crystal & symmetry & theory & volume [Å³/atom] \\
\hline
half-Heusler IrHfAs & #216 & r2SCAN meta-GGA & 18.9 \\
Cd4Ag2PtRh & #123 & r2SCAN+rVV10 & 17.4 \\